regular silicon-silicon bond near the interface of SiO₂ on Si₀.₇₅Ge₀.₂₅(001) biaxially strained to match silicon, 1.6 Å into the Si0.75Ge0.25 from interface 1, total charge 0, reaction: Si-Si + H2S → Si-SH + H-Si by r2SCAN+rVV10 (remark: one path at one site in one model; an end point may not be fully relaxed; more than one step, with one saddle converged; the reactants have a lower arrangement; not checked against measurements) → energy barrier from the initial state to the transition state 2.03 eV
gaseous ZrCl4(NHMe2), name: tetrachloro(dimethylamine)zirconium by binary-encounter-Bethe (BEB) theory on G0W0 levels//ωB97X-D3(BJ) (remark: not checked against measurements) → total ionization cross section at an incident electron energy of 100 eV 25.5 Å², total ionization cross section at an incident electron energy of 200 eV 19.9 Å², total ionization cross section at an incident electron energy of 500 eV 11.5 Å², total ionization cross section at an incident electron energy of 1000 eV 6.90 Å²
WCl5 adsorbed on Si(110), with one H on each top Si atom, coverage 0.80 per nm², intact by RPBE-D3//r2SCAN+rVV10 (remark: not checked against measurements) → ΔE_ads (negative means binding) -0.48 eV
the aqueous cleavage of the Ge-H bond of Ge(SiH3)3-H (a cluster model of SiGe) by HF with H3O⁺, 3 further explicit waters, etchant at 1 mol/L, its parts already together, direct path with no adduct by r2SCAN-D4/SMD//B3LYP-D4 (remark: this method missed its lab check) → relative Gibbs energy of the pre-reactive complex (25 °C, separated reactants as zero) 32.4 kJ/mol, Gibbs free energy of activation for Ge–F bond formation, Ge–H bond cleavage and 3 H transfers at 25 °C relative to the separated reactants 130.8 kJ/mol, G_rel of the product complex (25 °C, reference: infinitely separated reactants) 29.2 kJ/mol
CuCl(110), ligand transfer Cl* + Al(CH3)3 → CH3* + AlCl(CH3)2, which hands CH3 to a top Cu atom (originally bonded to 3 Cl), periodic surface cell, 1.60 nm² in area by rev-vdW-DF2//r2SCAN+rVV10 (remark: not checked against measurements; the whole slab distorted, so it may not be the real surface) → ΔE_ads before reaction (negative if bound) -0.58 eV, reaction energy with the surface in its lowest-energy configuration found, separated reactants to separated products -0.13 eV
amorphous In₂O₃ (a-In₂O₃), In atom (with a share of the trapped electrons; neighbours O at 2.10, 2.20, 2.27 and 2.29 Å; nearest metal In at 2.83 Å; 3.26 Å from the defect) at interstitial H (charge -1; as a hydroxyl; nearest metals In at 2.6 Å, In at 2.7 Å, In at 2.9 Å, In at 3.2 Å and In at 3.2 Å) by r2SCAN (remark: not checked against measurements; a learned potential made the glass; metals trap two of the electrons, and in HSE06 such forms are almost never as stable as charge +1; includes a lasting rearrangement of the glass; without the cell's charged background, about 0.2 eV higher per unit of positive charge; with the core hole its sign may differ) → initial-state In 1s core-level shift (CLS) from the mean In binding energy in the defect-free film 0.35 eV, initial-state ΔBE(In 1s) vs. the same atom without the defect 0.26 eV
wurtzite BeO, Arᵢ defect, lowest-energy structure on the migration pathway by PBEsol (remark: a rival form or path lies close; not checked against measurements) → relaxation volume in charge state 0 22.3 Å^3
AlSc (No. 221), vacancy-mediated migration of tin, Al-site species + V_Al pair, chemical-potential range cut off by elemental precipitation or spontaneous vacancies, stability against other compounds not imposed by RPBE on r2SCAN geometries (remark: the same calculation in r2SCAN missed its lab check; the whole cell distorts, so it may depend on the cell's size; an upper bound; diffusion in real samples may be far faster) → diffusion activation energy at the equilibrium vacancy concentration under Sc-rich conditions 2.58 eV, diffusion activation energy at the equilibrium vacancy concentration under Al-rich conditions 3.45 eV
NiAl (Pm-3m), Re migration by the vacancy mechanism, on Ni's site, paired with a vacancy of Ni by optB86b-vdW on r2SCAN geometries (remark: not checked against measurements) → binding energy of the solute–vacancy pair (positive values mean binding) 0.07 eV
step ZrCl₄* + SiCl₃* → ZrCl₃* + SiCl₄* on the Si-terminated (021) facet of ZrSi₂ (axes c < a < b) by harmonic transition-state theory on r2SCAN+rVV10//rev-vdW-DF2 (remark: the same calculation in rev-vdW-DF2 missed its lab check on barriers; close to its periodic image, so may depend on the cell's size; a lower path, on which other bonds change too, may exist; further bonds break past the saddle) → log₁₀(k1/s⁻¹), forward step, per site with θ = 1 for each adsorbed reactant, T = 200 °C -4.4, log₁₀(k1/s⁻¹), forward step, per site with θ = 1 for each adsorbed reactant, T = 300 °C -1.4, log₁₀(k1/s⁻¹), forward step, per site with θ = 1 for each adsorbed reactant, T = 400 °C 0.7, log10 of the reverse rate coefficient in s⁻¹ per surface site at 300 °C, for unit coverages of the reacting species 6.4
ZrSiO4 (I41/amd), Y on Zr's site, charge +1, spin 1, about C1 symmetry, nucleus: Zr with 8 O at 2.06 to 2.31 Å, 7.08 Å from the atom with the most spin by PBEsol on HSE06 geometries (remark: the isotropic part is numerically unsure by about 3 MHz; the isotropic part lacks core polarization) → ⁹¹Zr isotropic hyperfine coupling constant 3.43 MHz
Si-doped wurtzite Zn₀.₆₇Mg₀.₃₃O with Si on 4.17% of cation sites and charge-compensating vacancies on 4.17% of cation sites, σ = 0, Zn₂₈Mg₁₆Si₂O₄₈ SQS (one configuration), lowest path found for P reversal of 48 f.u., no constraint on the path by LDA (remark: not checked against measurements) → ferroelectric switching barrier 22.7 meV per formula unit
ScAl₃ (No. 221), K_Sc defect, chemical-potential range limited by precipitation of the pure elements or by vacancies forming spontaneously, without other compounds as competing phases by r2SCAN (remark: not checked against measurements) → K impurity formation energy in the Al-rich limit, referenced to bulk K 2.24 eV, K impurity formation energy in the Sc-rich limit, referenced to bulk K 4.21 eV
interstitial H in amorphous In-Sn-Zn oxide (In:Sn:Zn = 1:1:1), mean over O sites bonded to 2 In + 1 Sn + 1 Zn by r2SCAN (remark: a learned potential made the glass; not checked against measurements) → energy relative to the mean O site, charge state +1 0.11 eV
4H-SiC(0001), with one H on each top Si atom, band of the rock of CH3 bonded to N (mixed with the antisymmetric N-C stretch of CH3 bonded to N; the 2nd highest in wavenumber of 3 such; 4 modes per cell) at the reacting site after the step Si-H* + Hf(NMe2)4 → Si-Hf(NMe2)3* + HNMe2, 1.0 nm² cell by r2SCAN+rVV10 (remark: the product may have lower forms) → band composition (share of the assigned motion) 62 %
a-In-Zn-O (cation ratio In:Zn = 2:1), In atom (bonded to 5 O; 3.57 Å from the defect) at interstitial H (charge -1; as a hydroxyl; nearest metals Zn at 2.4 Å, Zn at 2.5 Å, In at 2.7 Å, In at 2.8 Å and In at 3.0 Å) by HSE06 on r2SCAN geometries (remark: such values missed their lab check, which had only other elements; a learned potential made the glass; metals trap two of the electrons, and in HSE06 such forms are almost never as stable as charge +1; includes a lasting rearrangement of the glass) → ¹¹⁵In C_Q 332 MHz
N diffusion along the Σ11 (113)[1-10] symmetric tilt grain boundary in fcc Cu by PBEsol (remark: the same calculation in r2SCAN missed its lab check) → nitrogen interstitial migration energy in the [11̄0] direction 1.01 eV, nitrogen interstitial migration energy in the [332̄] direction 1.26 eV
amorphous SiO2 with 4.1 Si-CH3 per nm², surface Si atom (bonded to 4 O, and to F of the adsorbate; 3.3 Å below the adsorbate-free surface's top heavy atom) beside adsorbed atomic F, coverage 0.69 per nm² by PBEsol ΔSCF on r2SCAN+rVV10 geometries (remark: its lab check passed, but had no case like this; one small patch, and a learned potential made the glass; at best metastable, as a reacted form is lower) → Si 2p3/2 BE (vs. E_vac of the adsorbate-free surface, one-point calibration to experiment) 107.86 eV, Si 2p3/2 BE shift from the substrate signal 0.03 eV
clean wurtzite ZnO(101̄0), F atom (bonded to Mo; F-Mo 1.83 Å; one of 2 alike) of intact adsorbed MoF6, areal coverage of 0.75 per square nanometer by r2SCAN on r2SCAN+rVV10 geometries (remark: at best metastable, as a reacted form is lower; a bond of the surface opens; less sure, as electrons probably drifted into a level that the hole pulls down) → net Bader charge of the core-ionized fluorine atom, core-hole charge included 0.05 e, number of electrons gained by the adsorbate on core-hole formation from Bader analysis, which overestimates the charge transfer 0.43
a shorted capacitor of tetragonal (P4mm) PbTiO3 (001) between SrO-ended SrRuO3(001) electrodes, 17 cation planes thick, ending in TiO2, cubic perovskite SrRuO3 strained to fit the film, abrupt single-domain model, with Nb in place of all the outermost cations at its top interface, polarized away from the top interface by RPBE on r2SCAN+rVV10 geometries (remark: not checked against measurements; sensitive to the k-mesh; carriers spilled into the film in r2SCAN+rVV10, so barriers and fields reflect a pinned band edge, not the interface; electrons in the film probably pin an interface's barrier; sensitive to spin in the reference capacitor; a band edge is near the Fermi level in r2SCAN+rVV10, so carriers may spill into the film in the reference capacitor) → shift in the top-electrode electron injection barrier, referenced to the stoichiometric interface -0.98 eV
protonolysis reaction YCl₃(g) + H₂O₂(g) → Y(OOH)Cl₂(g) + HCl(g) by collision-limit rate theory on PBE0-D3(BJ)//ωB97X-D3(BJ) (remark: the same calculation in ωB97M-V missed its lab check on rates; no saddle was found, and the real rate may be far lower) → log10 k∞ at 100 °C (upper limit, k∞ in cm³ molecule⁻¹ s⁻¹) -10.9, log10 k∞ at 200 °C (upper limit, k∞ in cm³ molecule⁻¹ s⁻¹) -10.6, log10 k∞ at 300 °C (upper limit, k∞ in cm³ molecule⁻¹ s⁻¹) -10.4, log10 k∞ at 400 °C (upper limit, k∞ in cm³ molecule⁻¹ s⁻¹) -10.3
hydroxylated monoclinic HfO2(001), with 7.6 bridging OH per nm², surface Hf atom (bonded to 6 O and H; 1.1 Å below the adsorbate-free surface's top heavy atom) beside reacted B2H6 (rearranged), coverage 0.95 per nm² by r2SCAN ΔSCF on r2SCAN+rVV10 geometries (remark: its lab check passed, but had no case like this; its calibration, in a metal, may not carry over; other products may be lower; less sure for a transition metal in a compound) → Hf 4f7/2 BE (vs. E_vac of the adsorbate-free surface, one-point calibration to experiment) 21.66 eV
wurtzite GaN (P63mc), Mn on Ga's site next to P on N's site, charge 0, C3v symmetry, local vibrational mode: the highest of 2, mainly a stretch of Mn-P, in a phonon gap by HSE06 at r2SCAN's lattice (remark: its lab check passed, but had no case like this) → vibrational frequency in the harmonic approximation 454 1/cm
a-In-Zn-O (cation ratio In:Zn = 5:1), O atom (neighbours Zn at 2.00 Å (which has 4 O), In at 2.11 Å (5 O), In at 2.19 Å (6 O), In at 2.41 Å (5 O); 3.24 Å from the defect) at an O vacancy (charge 0; the missing O was bonded to 3 In; nearest metals In at 1.7 Å, In at 1.8 Å, In at 2.1 Å, In at 3.5 Å and In at 3.8 Å) by r2SCAN ΔSCF (remark: not checked against measurements; a learned potential made the glass; it may ionize in a larger cell) → O 1s binding energy relative to the average for oxygen in the defect-free film 0.04 eV
interstitial Bi in amorphous W₅₀Si₂₀N₃₀, relaxed from the largest voids, site-averaged by r2SCAN (remark: a learned potential made the glass) → q_Bader(Bi) at the lowest-barrier saddle point 0.29 e, Bader volume of Bi at the saddle point of the lowest-barrier hop 21.5 Å^3, Bi magmom at the transition state of the easiest hop 0 μB, shortest interatomic distance to Bi at the saddle point of the minimum-barrier jump 2.47 Å
reaction Si2H6* → 2 SiH3* on Si-terminated tetragonal WSi2(112) precovered with 4.8 CH3 per nm², slab area 1.24 × 10⁻¹⁴ cm² per cell by RPBE//rev-vdW-DF2 (remark: the barrier may be too high, as the path starts above the reactants' lowest state; the layer rearranges into a higher form than its reference, and a lower one may exist) → reverse reaction barrier with respect to separately adsorbed products 1.58 eV, transition-state energy referenced to the vapor-phase reactant 2.86 eV, ΔETS relative to the clean surface (gas-phase reference for both) 1.93 eV
amorphous phase of In-Ga-Zn-O with 1:2:1 cation stoichiometry, O atom (bonded to 2 In and 2 Ga; 3.50 Å from the defect) at an O vacancy holding two H (charge 0; as two H on metals; the missing O was bonded to 2 In, 1 Ga and 1 Zn; nearest metals Zn at 2.1 Å, In at 2.2 Å, Ga at 2.3 Å, In at 2.4 Å and In at 3.3 Å) by HSE06 on r2SCAN geometries (remark: such values missed their lab check; a learned potential made the glass) → ¹⁷O quadrupole coupling constant (C_Q) 2.32 MHz
chromium adatom on rhodium (100) by PBEsol (remark: the same calculation in r2SCAN+rVV10 missed its lab check on metal adatoms; functionals disagree on its spin) → adsorption energy relative to the free atom (negative = bound) -4.146 eV
aqueous conversion of [Mo(C6H4O2)(H2O)4]⁺ (octahedral, quartet, ligand bound by 2 phenolic O) to [Mo(C6H5O2)(OH)(H2O)4]⁺ (octahedral, quartet, ligand bound by 1 phenolic O, protonated at phenolic O), balanced by liquid water; ligand, in any protonation state: catecholate by LC-ωPBE-D3(BJ)/SMD//B3LYP-D4 with no outer waters (remark: not checked against measurements; a structure keeps a stray imaginary mode) → standard Gibbs energy change at 25 °C 25.7 kJ/mol
amorphous In-Ga-Zn oxide (In:Ga:Zn = 3:1:1), In atom (bonded to 6 O; 3.51 Å from the defect) at an O vacancy (charge +2; the missing O was bonded to 2 In and 1 Ga; nearest metals Ga at 2.1 Å, In at 2.2 Å, In at 2.3 Å, In at 3.1 Å and Zn at 3.4 Å) by r2SCAN (remark: such values missed their lab check, which had only other elements; a learned potential made the glass) → ¹¹⁵In C_Q -293 MHz, asymmetry parameter η of the electric field gradient tensor 0.73
a Ge dangling bond (backed by three Ge) with added SH near the interface of Al2O3 on Ge(001), 0.5 Å into the Ge from interface 2, the lower (001) face of Ge against Al2O3 by HSE06 (remark: one site in one model; shallow levels aren't counted; a lower structure may be missing) → Fermi-level-independent charge state within the band gap of Ge 0.00 e
short-circuited Ir(001)/KNbO₃(001)/Ir(001) capacitor with a tetragonal P4mm film, 16 cation planes thick, ending in NbO2 below and KO above, fcc Ir strained to fit the film, abrupt single-domain model, polarized toward the top interface, at the interface that the polarization points away from by r2SCAN+rVV10 (remark: not checked against measurements) → out-of-plane separation Δz between the film's outermost cations and the electrode's terminating plane 2.11 Å, interface-plane rumpling on the electrode side 0.01 Å, areal Bader charge density of the nearer half of the electrode 0.17 e/nm², ⟨q_Bader⟩ of the film's outermost O atoms -1.14 e, largest outward offset of the film's O from its terminal cation layer 0.03 Å